formula  symmetry  case  functional  remark  result
GeSb2Te4  R3m  holes  r²SCAN + SOC  The undoped crystal's own electrons and holes change the coefficient by 10 μV/K or more up to 10¹⁹ per cm³ at 300 K, up to 10²⁰ at 600 K and up to 10²⁰ at 900 K, and the second set's often at heavier doping and lower temperature too. Those values hang on the overlap, and on giving electrons and holes the same relaxation time. r2SCAN can close a real gap. HSE06 gives these bands no gap  Seebeck coefficient at 300 K (doping 1e+18 per cm³) 14 μV/K; Seebeck coefficient at 300 K (doping 1e+19 per cm³) 23 μV/K; Seebeck coefficient at 300 K (doping 1e+20 per cm³) 63 μV/K; Seebeck coefficient at 300 K (doping 1e+21 per cm³) 19 μV/K
AgZnGaS3  Cm  electrons  r²SCAN + SOC  -  Seebeck coefficient at 300 K (doping 1e+18 per cm³) -285 μV/K; Seebeck coefficient at 300 K (doping 1e+19 per cm³) -115 μV/K; Seebeck coefficient at 300 K (doping 1e+20 per cm³) -32 μV/K
Ti2GeO6  P42/mnm  holes  HSE06 + SOC  -  Seebeck coefficient at 300 K (doping 1e+18 per cm³) 565 μV/K; Seebeck coefficient at 300 K (doping 1e+19 per cm³) 368 μV/K; Seebeck coefficient at 300 K (doping 1e+20 per cm³) 180 μV/K; Seebeck coefficient at 300 K (doping 1e+21 per cm³) 51 μV/K
Ba2Ta2O7  Cmcm  electrons  r²SCAN + SOC  -  Seebeck coefficient at 300 K (doping 1e+18 per cm³) -558 μV/K; Seebeck coefficient at 300 K (doping 1e+19 per cm³) -362 μV/K; Seebeck coefficient at 300 K (doping 1e+20 per cm³) -177 μV/K; Seebeck coefficient at 300 K (doping 1e+21 per cm³) -70 μV/K
Ag2TeF6  P42/mnm  electrons  r²SCAN + SOC  -  Seebeck coefficient at 300 K (doping 1e+18 per cm³) -694 μV/K; Seebeck coefficient at 300 K (doping 1e+19 per cm³) -496 μV/K; Seebeck coefficient at 300 K (doping 1e+20 per cm³) -299 μV/K; Seebeck coefficient at 300 K (doping 1e+21 per cm³) -110 μV/K
Sr3ScRhO6  R-3c  holes  HSE06 + SOC  -  Seebeck coefficient at 300 K (doping 1e+18 per cm³) 638 μV/K; Seebeck coefficient at 300 K (doping 1e+19 per cm³) 441 μV/K; Seebeck coefficient at 300 K (doping 1e+20 per cm³) 254 μV/K; Seebeck coefficient at 300 K (doping 1e+21 per cm³) 110 μV/K
Na3Al(HPO4)(PO4)(OH)  C2/m  holes  HSE06 + SOC  The holes are so heavy that they may hop rather than move in bands, which the calculation assumes  Seebeck coefficient at 300 K (doping 1e+18 per cm³) 745 μV/K; Seebeck coefficient at 300 K (doping 1e+19 per cm³) 547 μV/K; Seebeck coefficient at 300 K (doping 1e+20 per cm³) 347 μV/K; Seebeck coefficient at 300 K (doping 1e+21 per cm³) 135 μV/K
takedaite (Ca3(BO3)2)  -  electrons  r²SCAN + SOC  -  Seebeck coefficient at 300 K (doping 1e+18 per cm³) -416 μV/K; Seebeck coefficient at 300 K (doping 1e+19 per cm³) -224 μV/K; Seebeck coefficient at 300 K (doping 1e+20 per cm³) -75 μV/K
Ba3SrTa2O9  P63/mmc  electrons  r²SCAN + SOC  -  Seebeck coefficient at 300 K (doping 1e+18 per cm³) -583 μV/K; Seebeck coefficient at 300 K (doping 1e+19 per cm³) -388 μV/K; Seebeck coefficient at 300 K (doping 1e+20 per cm³) -222 μV/K; Seebeck coefficient at 300 K (doping 1e+21 per cm³) -101 μV/K
NaAuTe  P63/mmc  holes  r²SCAN + SOC  The undoped crystal's own electrons and holes change the coefficient by 10 μV/K or more up to 10²⁰ per cm³ at 300 K, up to 10²⁰ at 600 K and up to 10²⁰ at 900 K, and the second set's often at heavier doping and lower temperature too. Those values, of which some even have their sign reversed, hang on the overlap, and on giving electrons and holes the same relaxation time. r2SCAN can close a real gap  Seebeck coefficient at 300 K (doping 1e+18 per cm³) -15 μV/K; Seebeck coefficient at 300 K (doping 1e+19 per cm³) -4 μV/K; Seebeck coefficient at 300 K (doping 1e+20 per cm³) 35 μV/K; Seebeck coefficient at 300 K (doping 1e+21 per cm³) 30 μV/K
SrCu2SiSe4  I222  holes  HSE06 + SOC  -  Seebeck coefficient at 300 K (doping 1e+18 per cm³) 378 μV/K; Seebeck coefficient at 300 K (doping 1e+19 per cm³) 190 μV/K; Seebeck coefficient at 300 K (doping 1e+20 per cm³) 59 μV/K
AgBSe2  C2/c  holes  HSE06 + SOC  -  Seebeck coefficient at 300 K (doping 1e+18 per cm³) 520 μV/K; Seebeck coefficient at 300 K (doping 1e+19 per cm³) 325 μV/K; Seebeck coefficient at 300 K (doping 1e+20 per cm³) 150 μV/K; Seebeck coefficient at 300 K (doping 1e+21 per cm³) 34 μV/K
Zn(N3)2  P21/c  electrons  HSE06 + SOC  The electrons are so heavy that they may hop rather than move in bands, which the calculation assumes  Seebeck coefficient at 300 K (doping 1e+18 per cm³) -720 μV/K; Seebeck coefficient at 300 K (doping 1e+19 per cm³) -521 μV/K; Seebeck coefficient at 300 K (doping 1e+20 per cm³) -322 μV/K; Seebeck coefficient at 300 K (doping 1e+21 per cm³) -118 μV/K
Sb2F7  P21/m  electrons  HSE06 + SOC  -  Seebeck coefficient at 300 K (doping 1e+18 per cm³) -645 μV/K; Seebeck coefficient at 300 K (doping 1e+19 per cm³) -447 μV/K; Seebeck coefficient at 300 K (doping 1e+20 per cm³) -256 μV/K; Seebeck coefficient at 300 K (doping 1e+21 per cm³) -91 μV/K
ZrCl4  P2/c  holes  r²SCAN + SOC  -  Seebeck coefficient at 300 K (doping 1e+18 per cm³) 704 μV/K; Seebeck coefficient at 300 K (doping 1e+19 per cm³) 506 μV/K; Seebeck coefficient at 300 K (doping 1e+20 per cm³) 310 μV/K; Seebeck coefficient at 300 K (doping 1e+21 per cm³) 130 μV/K
Na2YbCdSb2  Pmc21  electrons  r²SCAN + SOC  The undoped crystal's own electrons and holes change the coefficient by 10 μV/K or more up to 10²⁰ per cm³ at 300 K, up to 10²⁰ at 600 K and up to 10²¹ at 900 K, and the second set's often at heavier doping and lower temperature too. Those values hang on the overlap, and on giving electrons and holes the same relaxation time. r2SCAN can close a real gap. HSE06 gives these bands a gap of 0.68 eV  Seebeck coefficient at 300 K (doping 1e+18 per cm³) -122 μV/K; Seebeck coefficient at 300 K (doping 1e+19 per cm³) -121 μV/K; Seebeck coefficient at 300 K (doping 1e+20 per cm³) -114 μV/K; Seebeck coefficient at 300 K (doping 1e+21 per cm³) -44 μV/K
YRh3Si2  P6/mmm  holes  HSE06 + SOC  -  Seebeck coefficient at 300 K (doping 1e+18 per cm³) -3 μV/K; Seebeck coefficient at 300 K (doping 1e+19 per cm³) -3 μV/K; Seebeck coefficient at 300 K (doping 1e+20 per cm³) -2 μV/K; Seebeck coefficient at 300 K (doping 1e+21 per cm³) 1 μV/K
MgHg3S4  P-43m  holes  HSE06 + SOC  -  Seebeck coefficient at 300 K (doping 1e+18 per cm³) 619 μV/K; Seebeck coefficient at 300 K (doping 1e+19 per cm³) 421 μV/K; Seebeck coefficient at 300 K (doping 1e+20 per cm³) 226 μV/K; Seebeck coefficient at 300 K (doping 1e+21 per cm³) 72 μV/K
La2Ti2O7  C2/m  holes  HSE06 + SOC  -  Seebeck coefficient at 300 K (doping 1e+18 per cm³) 676 μV/K; Seebeck coefficient at 300 K (doping 1e+19 per cm³) 479 μV/K; Seebeck coefficient at 300 K (doping 1e+20 per cm³) 290 μV/K; Seebeck coefficient at 300 K (doping 1e+21 per cm³) 130 μV/K
SbSe  Imm2  holes  r²SCAN + SOC  The undoped crystal's own electrons and holes change the coefficient by 10 μV/K or more up to 10²⁰ per cm³ at 300 K, up to 10²⁰ at 600 K and up to 10²⁰ at 900 K, and the second set's often at heavier doping and lower temperature too. Those values, of which some even have their sign reversed, hang on the overlap, and on giving electrons and holes the same relaxation time. r2SCAN can close a real gap. HSE06 gives these bands a gap of 0.02 eV  Seebeck coefficient at 300 K (doping 1e+18 per cm³) 41 μV/K; Seebeck coefficient at 300 K (doping 1e+19 per cm³) 70 μV/K; Seebeck coefficient at 300 K (doping 1e+20 per cm³) 110 μV/K; Seebeck coefficient at 300 K (doping 1e+21 per cm³) 43 μV/K
Cs2LiVS4  Fddd  electrons  r²SCAN + SOC  -  Seebeck coefficient at 300 K (doping 1e+18 per cm³) -564 μV/K; Seebeck coefficient at 300 K (doping 1e+19 per cm³) -367 μV/K; Seebeck coefficient at 300 K (doping 1e+20 per cm³) -180 μV/K; Seebeck coefficient at 300 K (doping 1e+21 per cm³) -64 μV/K
lonsdaleite Si  -  holes  r²SCAN + SOC  The undoped crystal's own electrons and holes change the coefficient by 10 μV/K or more up to 10¹⁸ per cm³ at 600 K and up to 10¹⁹ at 900 K, and the second set's often at heavier doping and lower temperature too. Those values, of which some even have their sign reversed, hang on the gap, and on giving electrons and holes the same relaxation time. r2SCAN usually makes a gap too narrow. HSE06 gives these bands a gap of 0.95 eV  Seebeck coefficient at 300 K (doping 1e+18 per cm³) 426 μV/K; Seebeck coefficient at 300 K (doping 1e+19 per cm³) 239 μV/K; Seebeck coefficient at 300 K (doping 1e+20 per cm³) 88 μV/K
ZnAlON  Pmc21  holes  r²SCAN + SOC  -  Seebeck coefficient at 300 K (doping 1e+18 per cm³) 626 μV/K; Seebeck coefficient at 300 K (doping 1e+19 per cm³) 428 μV/K; Seebeck coefficient at 300 K (doping 1e+20 per cm³) 233 μV/K; Seebeck coefficient at 300 K (doping 1e+21 per cm³) 65 μV/K
Li2AuTl  F-43m  holes  r²SCAN + SOC  The undoped crystal's own electrons and holes change the coefficient by 10 μV/K or more up to 10²¹ per cm³ at 300 K, up to 10²¹ at 600 K and up to 10²¹ at 900 K, and the second set's often at heavier doping and lower temperature too. Those values, of which some even have their sign reversed, hang on the overlap, and on giving electrons and holes the same relaxation time. r2SCAN can close a real gap. HSE06 gives these bands no gap  Seebeck coefficient at 300 K (doping 1e+18 per cm³) 0 μV/K; Seebeck coefficient at 300 K (doping 1e+19 per cm³) 0 μV/K; Seebeck coefficient at 300 K (doping 1e+20 per cm³) 0 μV/K; Seebeck coefficient at 300 K (doping 1e+21 per cm³) -1 μV/K
Mg4B6O13  I-43m  electrons  r²SCAN + SOC  -  Seebeck coefficient at 300 K (doping 1e+18 per cm³) -430 μV/K; Seebeck coefficient at 300 K (doping 1e+19 per cm³) -237 μV/K; Seebeck coefficient at 300 K (doping 1e+20 per cm³) -83 μV/K; Seebeck coefficient at 300 K (doping 1e+21 per cm³) -20 μV/K
Ga2S3  Cm  holes  HSE06 + SOC  -  Seebeck coefficient at 300 K (doping 1e+18 per cm³) 631 μV/K; Seebeck coefficient at 300 K (doping 1e+19 per cm³) 433 μV/K; Seebeck coefficient at 300 K (doping 1e+20 per cm³) 236 μV/K; Seebeck coefficient at 300 K (doping 1e+21 per cm³) 65 μV/K
HgGa4As4S  R3m  holes  r²SCAN + SOC  The undoped crystal's own electrons and holes change the coefficient by 10 μV/K or more up to 10¹⁸ per cm³ at 900 K, and the second set's often at heavier doping and lower temperature too. Those values hang on the gap, and on giving electrons and holes the same relaxation time. r2SCAN usually makes a gap too narrow. HSE06 gives these bands a gap of 1.01 eV  Seebeck coefficient at 300 K (doping 1e+18 per cm³) 351 μV/K; Seebeck coefficient at 300 K (doping 1e+19 per cm³) 186 μV/K; Seebeck coefficient at 300 K (doping 1e+20 per cm³) 85 μV/K; Seebeck coefficient at 300 K (doping 1e+21 per cm³) 39 μV/K
Cu2ZnGeTe3S  Cm  electrons  HSE06 + SOC  -  Seebeck coefficient at 300 K (doping 1e+18 per cm³) -309 μV/K; Seebeck coefficient at 300 K (doping 1e+19 per cm³) -134 μV/K; Seebeck coefficient at 300 K (doping 1e+20 per cm³) -59 μV/K
Cu2MgSiTe3S  Cm  electrons  HSE06 + SOC  -  Seebeck coefficient at 300 K (doping 1e+18 per cm³) -402 μV/K; Seebeck coefficient at 300 K (doping 1e+19 per cm³) -214 μV/K; Seebeck coefficient at 300 K (doping 1e+20 per cm³) -75 μV/K; Seebeck coefficient at 300 K (doping 1e+21 per cm³) -43 μV/K
Ba3YIrO6  R-3c  holes  r²SCAN + SOC  The holes are so heavy that they may hop rather than move in bands, which the calculation assumes  Seebeck coefficient at 300 K (doping 1e+18 per cm³) 761 μV/K; Seebeck coefficient at 300 K (doping 1e+19 per cm³) 562 μV/K; Seebeck coefficient at 300 K (doping 1e+20 per cm³) 363 μV/K; Seebeck coefficient at 300 K (doping 1e+21 per cm³) 160 μV/K
Ca3BiAs  Pmmn  holes  HSE06 + SOC  -  Seebeck coefficient at 300 K (doping 1e+18 per cm³) 481 μV/K; Seebeck coefficient at 300 K (doping 1e+19 per cm³) 288 μV/K; Seebeck coefficient at 300 K (doping 1e+20 per cm³) 120 μV/K; Seebeck coefficient at 300 K (doping 1e+21 per cm³) 27 μV/K
Cu2MgSiSe4  I-42m  electrons  HSE06 + SOC  -  Seebeck coefficient at 300 K (doping 1e+18 per cm³) -271 μV/K; Seebeck coefficient at 300 K (doping 1e+19 per cm³) -106 μV/K; Seebeck coefficient at 300 K (doping 1e+20 per cm³) -28 μV/K